Computed values

compound; system; theory; remark; E_diss at 0 K [eV]
the gas-phase dissociation FeOF2⁺ → FeOF + F⁺; -; ωB97M-V//ωB97X-D3(BJ); "not checked against measurements; the double hybrid and the other functionals disagree; a ground state's spin is unsure; spin-contaminated"; 9.14
unimolecular decomposition C2HF3⁻ → H⁻ + C2F3 in vacuum; parent molecule: trifluoroethylene; ωB97M-V//ωB97X-D3(BJ); "not checked against measurements; the ion is at best metastable"; 3.68
the gas-phase dissociation GaH2(NH3)⁺ → GaH(NH3) + H⁺; -; ωB97M-V//ωB97X-D3(BJ); not checked against measurements; 9.81
bond cleavage in gaseous MoOF⁻ yielding MoF⁻ and a neutral O atom; -; ωB97M-V//ωB97X-D3(BJ); "not checked against measurements; a ground state's spin is unsure"; 6.82
the gas-phase dissociation Sn(acac)2⁻ → Sn(acac) + acac⁻; acac: acetylacetonato; ωB97M-V//ωB97X-D3(BJ); not checked against measurements; 1.25
the gas-phase dissociation InMe(NH2)2⁻ → In(NH2)2⁻ + CH3; -; ωB97M-V//ωB97X-D3(BJ); not checked against measurements; 1.24
AsO2⁺ formation from gaseous AsO2F⁺ by neutral loss of F; -; ωB97M-V//ωB97X-D3(BJ); not checked against measurements; 2.06
unimolecular decomposition IrF2Cl2⁻ → Cl⁻ + IrF2Cl in vacuum; -; ωB97M-V//ωB97X-D3(BJ); not checked against measurements; 3.47
gas-phase dissociation Mn(EtCp)2⁻ → Mn(EtCp) + EtCp⁻; -; ωB97M-V//ωB97X-D3(BJ); "not checked against measurements; the double hybrid and the other functionals disagree"; 1.83
gas-phase dissociation GaMe2(OAc)⁺ → GaMe2⁺ + OAc; -; ωB97M-V//ωB97X-D3(BJ); not checked against measurements; 1.98
gas-phase dissociation SnH3(iPr)⁻ → SnH3 + iPr⁻; -; ωB97M-V//ωB97X-D3(BJ); "not checked against measurements; the ion is at best metastable"; 2.30
gas-phase dissociation AlH(NHMe)⁻ → AlH⁻ + NHMe; -; ωB97M-V//ωB97X-D3(BJ); not checked against measurements; 3.61
unimolecular dissociation pathway GeH2(NH2)⁻ → NH2⁻ + GeH2 in vacuum; -; ωB97M-V//ωB97X-D3(BJ); not checked against measurements; 3.21
the gas-phase dissociation InH(NH2)⁻ → InH + NH2⁻; -; ωB97M-V//ωB97X-D3(BJ); "not checked against measurements; a structure keeps a stray imaginary mode"; 2.51
gas-phase dissociation GaMeEt⁺ → GaEt + CH3⁺; -; ωB97M-V//ωB97X-D3(BJ); not checked against measurements; 5.34
bond cleavage in isolated MgF⁻ to give Mg + F⁻; -; ωB97M-V//ωB97X-D3(BJ); not checked against measurements; 2.34
unimolecular decomposition SiH2(NCO)⁻ → NCO + SiH2⁻ in vacuum; -; ωB97M-V//ωB97X-D3(BJ); not checked against measurements; 4.84
unimolecular decomposition CoF(CO)3⁻ → F⁻ + Co(CO)3 in vacuum; -; ωB97M-V//ωB97X-D3(BJ); not checked against measurements; 2.38
gas-phase dissociation Mg(NH2)(NEtMe)⁺ → Mg(NH2)⁺ + NEtMe; -; ωB97M-V//ωB97X-D3(BJ); not checked against measurements; 2.87
gas-phase dissociation SnF4(OMe2)⁻ (in loosely held pieces) → SnF4⁻ + Me2O; -; ωB97M-V//ωB97X-D3(BJ); not checked against measurements; 0.27
gas-phase dissociation CH3CF=CH2⁺ → CH2=CF + CH3⁺; parent molecule: 2-fluoropropene; ωB97M-V//ωB97X-D3(BJ); not checked against measurements; 4.93
gas-phase dissociation TiF2(NMe2)2⁺ → TiF2(NMe2) + NMe2⁺; -; ωB97M-V//ωB97X-D3(BJ); "not checked against measurements; a ground state's spin is unsure; the ion is taken intact, though it has a lower isomer"; 4.13
bond cleavage in gaseous SnF2Br2⁻ yielding SnFBr2⁻ and a neutral F atom; -; ωB97M-V//ωB97X-D3(BJ); not checked against measurements; 3.15
unimolecular decomposition Ru(C2H4)(CO)3⁻ → CO + Ru(C2H4)(CO)2⁻ in vacuum; -; ωB97M-V//ωB97X-D3(BJ); not checked against measurements; 1.49